Crystal & Case & Method & Remark & Result \\
\hline
polar orthorhombic (Pca21) Hf0.5Zr0.5O2 with Sc on 6.25% of the cation sites and Cl on 3.12% of the anion sites & stress-free, one quasi-random Hf15Zr15Sc2O62Cl2 cell, single domain, axis 1 the long one and 3 along the polarization as counted from fluorite & DFT (LDA) & not checked against measurements & e33 -1.73 C/m²; e31 -1.30 C/m²; e32 -1.55 C/m²; e15 -0.21 C/m²; e24 0.65 C/m² \\
wurtzite GaN with Zn on 25% of the cation sites and Sn on 25% of the cation sites & stress-free, one quasi-random Ga24Zn12Sn12N48 cell, single domain & hybrid DFT (HSE06) & not checked against measurements & e33 0.96 C/m²; e31 -0.45 C/m²; e15 -0.32 C/m²; e$_{31}$,eff of a substrate-clamped thin film -0.72 C/m² \\
wurtzite GaN with Mg on 8.33% of the cation sites and Si on 8.33% of the cation sites & (0001) film at +2% biaxial strain, one quasi-random Ga40Mg4Si4N48 cell, single domain & DFT (r2SCAN) & not checked against measurements & e33 1.01 C/m²; e31 -0.22 C/m²; e15 -0.16 C/m²; e$_{31}$,eff of a substrate-clamped thin film -0.48 C/m² \\
polar o-Hf$_{0.5}$Zr$_{0.5}$O$_{2}$ co-doped on the cation sublattice with La (6.25%) and W (3.12%) & at zero stress, single quasirandom Zr$_{15}$Hf$_{14}$La$_{2}$WO$_{64}$ supercell without domain walls, tensor axes: 1 long axis, 3 along P (P = 0 in fluorite) & r²SCAN+rVV10 & not checked against measurements & e33 -1.75 C/m²; e31 -2.12 C/m²; e32 -1.74 C/m²; e15 -0.29 C/m²; e24 0.66 C/m² \\
Sn-substituted Pca2₁ HfO$_{2}$, 6.25% of cation sites & one Hf$_{30}$Sn$_{2}$O$_{64}$ quasi-random supercell as a single-domain (001) film, equibiaxial strain of 0%, Voigt axes set with 1 on the long axis and 3 on the polarization vector counted from the fluorite structure & DFT (LDA) & not checked against measurements & e33 -1.60 C/m²; e31 -1.54 C/m²; e32 -1.42 C/m²; e15 -0.21 C/m²; e24 0.64 C/m² \\
Si-substituted Pca2₁ Hf$_{0.25}$Zr$_{0.75}$O$_{2}$, 6.25% of cation sites & at zero stress, single quasirandom Zr$_{23}$Hf$_{7}$Si$_{2}$O$_{64}$ supercell without domain walls, tensor axes: 1 long axis, 3 along P (P = 0 in fluorite) & DFT (r2SCAN) & not checked against measurements; a more distorted form of the stress-free polar phase is lower & e33 -2.12 C/m²; e31 -2.55 C/m²; e32 -1.71 C/m²; e15 -0.53 C/m²; e24 0.88 C/m² \\
wurtzite-structure ZnO with 4.17% cation-site occupancy by zirconium and 4.17% charge-compensating metal-site vacancies & cell and ions relaxed to zero stress, one Zn$_{44}$Zr$_{2}$O$_{48}$ SQS cell, single ferroelectric domain & DFT (LDA) & not checked against measurements & e33 1.20 C/m²; e31 -0.64 C/m²; e15 -0.50 C/m²; e$_{31}$,eff of a substrate-clamped thin film -1.34 C/m² \\
polar o-ZrO$_{2}$ co-doped on the cation sublattice with Ge (6.25%) and Sn (6.25%) & at zero stress, single quasirandom Zr$_{28}$Ge$_{2}$Sn$_{2}$O$_{64}$ supercell without domain walls, tensor axes: 1 long axis, 3 along P (P = 0 in fluorite) & hybrid DFT (HSE06) & not checked against measurements; the polar phase is strongly distorted & e33 -2.83 C/m²; e31 -3.82 C/m²; e32 -2.77 C/m²; e15 -0.61 C/m²; e24 0.62 C/m² \\
polar orthorhombic (Pca21) ZrO2 with Sr on 3.12% of the cation sites, compensating vacancies on 1.56% of the O sites and uncompensated vacancies on 1.56% of the O sites & stress-free, one quasi-random Zr31SrO62 cell, single domain, axis 1 the long one and 3 along the polarization as counted from fluorite & r²SCAN+rVV10 & not checked against measurements & e33 -1.71 C/m²; e31 -1.29 C/m²; e32 -1.83 C/m²; e15 -0.18 C/m²; e24 0.68 C/m² \\
polar o-ZrO$_{2}$ co-doped on the cation sublattice with Ba (3.12%) and Mo (3.12%) & at zero stress, single quasirandom Zr$_{30}$BaMoO$_{64}$ supercell without domain walls, tensor axes: 1 long axis, 3 along P (P = 0 in fluorite) & DFT (r2SCAN) & not checked against measurements & e33 -2.28 C/m²; e31 -3.61 C/m²; e32 -2.21 C/m²; e15 -0.48 C/m²; e24 0.74 C/m² \\
calcium- and titanium-codoped wurtzite Al$_{0.67}$Sc$_{0.33}$N, with 8.33% and 8.33% of cation sites occupied, respectively & cell and ions relaxed to zero stress, one Al$_{24}$Sc$_{16}$Ti$_{4}$Ca$_{4}$N$_{48}$ SQS cell, single ferroelectric domain & DFT (LDA) & not checked against measurements; functionals disagree widely & e33 4.17 C/m² \\
polar orthorhombic (Pca21) HfO2 with Y on 6.25% of the cation sites and V on 6.25% of the cation sites & stress-free, one quasi-random Hf28Y2V2O64 cell, single domain, axis 1 the long one and 3 along the polarization as counted from fluorite & DFT (LDA) & not checked against measurements; functionals disagree widely & e33 -2.19 C/m² \\
Sc-doped polar orthorhombic ZrO$_{2}$ (Pca2₁) with Sc on 12.5% of cation sites and charge-compensating vacancies on 3.12% of O sites & one Zr$_{28}$Sc$_{4}$O$_{62}$ quasi-random supercell as a single-domain (001) film, equibiaxial strain of +2%, Voigt axes set with 1 on the long axis and 3 on the polarization vector counted from the fluorite structure & DFT-PBEsol & not checked against measurements & e33 -1.54 C/m²; e31 -1.78 C/m²; e32 -1.66 C/m²; e15 -0.31 C/m²; e24 0.52 C/m² \\
wurtzite Al0.67Sc0.33N with Ca on 4.17% of the cation sites and Hf on 4.17% of the cation sites & stress-free, one quasi-random Al28Sc16Hf2Ca2N48 cell, single domain & hybrid DFT (HSE06) & not checked against measurements & e33 2.58 C/m²; e31 -0.70 C/m²; e15 -0.25 C/m²; e$_{31}$,eff of a substrate-clamped thin film -2.50 C/m² \\
polar orthorhombic (Pca21) ZrO2 with Na on 6.25% of the cation sites and compensating vacancies on 4.69% of the O sites & stress-free, one quasi-random Zr30Na2O61 cell, single domain, axis 1 the long one and 3 along the polarization as counted from fluorite & hybrid DFT (HSE06) & not checked against measurements & e33 -0.55 C/m²; e31 -0.91 C/m²; e32 -1.36 C/m²; e15 -0.01 C/m²; e24 0.52 C/m² \\
Pca2₁ Hf$_{0.5}$Zr$_{0.5}$O$_{2}$ with 6.25% Al on cation sites and 3.12% F on anion sites & at zero stress, single quasirandom Hf$_{15}$Zr$_{15}$Al$_{2}$O$_{62}$F$_{2}$ supercell without domain walls, tensor axes: 1 long axis, 3 along P (P = 0 in fluorite) & DFT (r2SCAN) & not checked against measurements & e33 -1.44 C/m²; e31 -2.44 C/m²; e32 -1.73 C/m²; e15 -0.48 C/m²; e24 0.57 C/m² \\